First-principles data

r2SCAN run on amorphous InGaZnO4, Zn atom (bonded to 4 O at 1.90 to 2.25 Å), undefected host, quenched structure no. 4 (remark: such values missed their lab check; a learned potential made the glass; the sign means little, as η is near 1) finished: ⁶⁷Zn quadrupole coupling constant (C_Q) = 27.0 MHz, electric field gradient asymmetry parameter = 1